Computed values

Crystal, System, Theory, Remark, Result
non-crystalline SiO2 with 4.1 surface OH groups per square nanometer, "reaction O-H* + MoCl5 → O-MoCl4* + HCl at a full inhibitor layer of (dimethylamino)dimethyl(3,3,3-trifluoropropyl)silane (bound by SiMe2(C2H4CF3)(NMe2) + H* → SiC5H10F3* + C2H7N; 2.1 per nm²), less one molecule per cell,, 1.45 nm² cell, gas at 10 Pa", transition-state theory on rev-vdW-DF2//r2SCAN+rVV10, not checked against measurements; one patch of a glass that a learned potential made; the slab has a lower form; with estimated vibrations, "Arrhenius activation energy of the reaction from the adsorbed state at 400 °C 0.80 eV; log k (base 10, k in s⁻¹) for the surface reaction from the adsorbed state at 400 °C 7.2; log10 of the rate constant of the reverse reaction in s⁻¹ at 400 °C 8.5; log10 of the fraction of impinging molecules that react at 400 °C -5.3"
bare TiN(100) slab, "reaction [C9H15N2]* + Ru(tmm)(CO)3 → [C9H15N2]Ru(tmm)(CO)2* + CO (Ru(tmm)(CO)3 = tricarbonyl(trimethylenemethane)ruthenium) at a full inhibitor layer of 1,3-diisopropylimidazol-2-ylidene (bound by IiPr → C9H15N2* + ½ H2; 1.7 per nm²), less one molecule per cell,, 1.78 nm² cell, gas at 10 Pa", transition-state theory on rev-vdW-DF2//r2SCAN+rVV10, "not checked against measurements; a lower path may exist; an upper limit; from a constrained structure, not a true saddle; other bonds change too; the true top may be higher; with estimated vibrations", "Arrhenius activation energy of the reaction from the adsorbed state at 250 °C 2.96 eV; log k (base 10, k in s⁻¹) for the surface reaction from the adsorbed state at 250 °C -15.5; log10 of the fraction of impinging molecules that react at 250 °C -25.6"
amorphous Si3N4 with surface densities of 4.3 NH2 and 4.3 NH per nm², "reaction [C2H4S2]H* + Hf(NMe2)4 → [C2H4S2]Hf(NMe2)3* + HNMe2 (Hf(NMe2)4 = tetrakis(dimethylamido)hafnium) at a full inhibitor layer of 1,2-ethanedithiol (bound by ethanedithiol + NH2* → C2H5S2* + NH3; 3.4 per nm²), 1.16 nm² cell, gas at 10 Pa", transition-state theory on ωB97M-V//r2SCAN+rVV10, not checked against measurements; its edge-sharing tetrahedra may be unusually reactive; one patch of a glass that a learned potential made; the reference layer relaxed to a lower form; the slab has a lower form; the top may be a constrained point on the way into the layer; with estimated vibrations, "Arrhenius activation energy of the reaction from the adsorbed state at 250 °C 0.30 eV; log k (base 10, k in s⁻¹) for the surface reaction from the adsorbed state at 250 °C 10.2; log10 of the rate constant of the reverse reaction in s⁻¹ at 250 °C 3.8; log10 of the fraction of impinging molecules that react at 250 °C -1.2"
(0001)-oriented Ru with a (2×2) superstructure of hcp-bound O (one O per four surface Ru atoms), "reaction [C4H9S]* + MoO2Cl2 → Cl* + [C4H9S]MoO2Cl at a full inhibitor layer of butanethiol (bound by BuSH → C4H9S* + ½ H2; 5.7 per nm²), less one molecule per cell,, 1.76 nm² cell, gas at 10 Pa", transition-state theory on r2SCAN+rVV10, "not checked against measurements; from a constrained structure, not a true saddle; the reference layer relaxed to a lower form; the top may be a constrained point on the way into the layer; with estimated vibrations", "Arrhenius activation energy of the reaction from the adsorbed state at 400 °C 0.55 eV; log10 of the attempt frequency for reaction from the adsorbed state in s⁻¹ at 400 °C 12.8; log k (base 10, k in s⁻¹) for the surface reaction from the adsorbed state at 400 °C 8.7; log10 of the rate constant of the reverse reaction in s⁻¹ at 400 °C 9.2; log10 of the fraction of impinging molecules that react at 400 °C -6.6"
wurtzite CoO(0001) with 5.7 bridging OH per nm² (a model of cobalt's native oxide), "reaction O-H* + Hf(NMe2)4 → O-Hf(NMe2)3* + HNMe2 (Hf(NMe2)4 = tetrakis(dimethylamido)hafnium) at a full inhibitor layer of (dimethylamino)trimethylsilane (bound by SiMe3(NMe2) + H* → SiC3H9* + C2H7N; 2.8 per nm²), less one molecule per cell,, 1.40 nm² cell, gas at 10 Pa", transition-state theory on rev-vdW-DF2//r2SCAN+rVV10, not checked against measurements; this method nearly closes the oxide's gap; with estimated vibrations, "Arrhenius activation energy of the reaction from the adsorbed state at 250 °C 0.01 eV; log k (base 10, k in s⁻¹) for the surface reaction from the adsorbed state at 250 °C 13.0; log10 of the rate constant of the reverse reaction in s⁻¹ at 250 °C 5.2; log10 of the fraction of impinging molecules that react at 250 °C -9.7"
a-HfO2 (F coverage: 6.7 nm⁻²), "reaction [C2H6N]* + MoO2Cl2 → Cl* + [C2H6N]MoO2Cl at a full inhibitor layer of (dimethylamino)trimethylsilane (bound by SiMe3(NMe2) + F* → C2H6N* + SiC3H9F; 2.5 per nm²), 1.19 nm² cell, gas at 10 Pa", transition-state theory on HSE06-D3(BJ)//r2SCAN+rVV10, "not checked against measurements; from a constrained structure, not a true saddle; one patch of a glass that a learned potential made; the slab has a lower form; with estimated vibrations", "Arrhenius activation energy of the reaction from the adsorbed state at 400 °C 1.28 eV; log k (base 10, k in s⁻¹) for the surface reaction from the adsorbed state at 400 °C 3.7; log10 of the rate constant of the reverse reaction in s⁻¹ at 400 °C 11.0; log10 of the fraction of impinging molecules that react at 400 °C -4.6"
clean W(110), "reaction CHO2* + H2O → HCOOH + OH* at a full inhibitor layer of HCOOH (bound by HCOOH → CHO2* + ½ H2; 7.4 per nm²), 1.48 nm² cell, gas at 10 Pa", transition-state theory on rev-vdW-DF2//r2SCAN+rVV10, r2SCAN+rVV10 missed its lab check on layers' densities and losses, "Arrhenius activation energy of the reaction from the adsorbed state at 250 °C 0.67 eV; log k (base 10, k in s⁻¹) for the surface reaction from the adsorbed state at 250 °C 5.9; log10 of the rate constant of the reverse reaction in s⁻¹ at 250 °C 11.7; Arrhenius activation energy of the gaseous product's desorption step, 250 °C 1.05 eV; base-10 logarithm of the product desorption rate constant in s⁻¹ at 250 °C 8.0; log10 of the fraction of impinging molecules that react at 250 °C -9.3"
"amorphous WO3 with 4.1 OH per nm² (a model of tungsten's native oxide), carrying the product of O-H* + Ru(dmbd)(CO)3 → O-Ru(CO)3(dmbd·H)*", "reaction Ru(CO)3(dmbd·H)* + H2 → Ru(CO)2(dmbd·H)(H2)* + CO, 1.46 nm² cell, gas at 10 Pa", transition-state theory on HSE06-D3(BJ)//r2SCAN+rVV10, not checked against measurements; one patch of a glass that a learned potential made; the ligand could probably leave far faster unaided; the saddle may be that of another motion; with estimated vibrations, "Arrhenius activation energy of the reaction from the adsorbed state at 250 °C 1.37 eV; log k (base 10, k in s⁻¹) for the surface reaction from the adsorbed state at 250 °C 1.3; log10 of the rate constant of the reverse reaction in s⁻¹ at 250 °C 8.5; log10 of the fraction of impinging molecules that react at 250 °C -11.3"
non-crystalline Al2O3 with 7.2 surface OH groups per square nanometer, "reaction [C6H5FN]* + MoCl5 → Cl* + [C6H5FN]MoCl4 at a full inhibitor layer of FC6H4NH2 (bound by FC6H4NH2 + OH* → C6H5NF* + H2O; 3.6 per nm²), 1.11 nm² cell, gas at 10 Pa", transition-state theory on HSE06-D3(BJ)//r2SCAN+rVV10, "not checked against measurements; from a constrained structure, not a true saddle; one patch of a glass that a learned potential made; the adsorbed precursor is ionized, so this holds only at about one per cell; the constraint may raise the top; the slab has a lower form; with estimated vibrations", "Arrhenius activation energy of the reaction from the adsorbed state at 400 °C 1.87 eV; log k (base 10, k in s⁻¹) for the surface reaction from the adsorbed state at 400 °C -3.7"
clean Cu(111), "reaction SiH3(NSi2H6) → SiH2(NSi2H6)* + H* at a full inhibitor layer of aniline (bound by aniline → C6H6N* + ½ H2; 5.4 per nm²), less one molecule per cell,, 1.48 nm² cell, gas at 10 Pa", transition-state theory on rev-vdW-DF2//r2SCAN+rVV10, not checked against measurements; an unconfirmed saddle; the top may be a constrained point on the way into the layer; with estimated vibrations, "Arrhenius activation energy of the reaction from the adsorbed state at 250 °C 0.59 eV; log k (base 10, k in s⁻¹) for the surface reaction from the adsorbed state at 250 °C 4.3; log10 of the rate constant of the reverse reaction in s⁻¹ at 250 °C 9.2; log10 of the fraction of impinging molecules that react at 250 °C -9.8"
native-oxide model for ruthenium consisting of a disordered RuO2 layer on Ru(0001) with 3.8 OH per square nanometre, "reaction [C4H9S]* + HfCl4 → Cl* + [C4H9S]HfCl3 at a full inhibitor layer of butanethiol (bound by BuSH + OH* → C4H9S* + H2O; 3.8 per nm²), 1.57 nm² cell, gas at 10 Pa", transition-state theory on optB88-vdW//r2SCAN+rVV10, "not checked against measurements; from a constrained structure, not a true saddle; its electronic state is in doubt; one patch of a glass that a learned potential made; with estimated vibrations", "Arrhenius activation energy of the reaction from the adsorbed state at 250 °C 1.22 eV; log k (base 10, k in s⁻¹) for the surface reaction from the adsorbed state at 250 °C 1.4; log10 of the fraction of impinging molecules that react at 250 °C -12.0"
"O-precovered Mo(110) (θ = 0.5 ML, threefold hollows, 2×1 structure)", "reaction Ru(tmm)(CO)3 → Ru(CO)3* + tmm* (Ru(tmm)(CO)3 = tricarbonyl(trimethylenemethane)ruthenium), 1.12 nm² cell, gas at 10 Pa", transition-state theory on rev-vdW-DF2//r2SCAN+rVV10, "this method missed its lab check on sticking probabilities; a lower, reacted state exists; crowded by its periodic images; with estimated vibrations", "Arrhenius activation energy of the reaction from the adsorbed state at 250 °C 0.52 eV; log k (base 10, k in s⁻¹) for the surface reaction from the adsorbed state at 250 °C 8.8; log10 of the rate constant of the reverse reaction in s⁻¹ at 250 °C 7.9; log10 of the one-way (forward) rate per site in s⁻¹ at 250 °C, with no reverse reaction 0.2"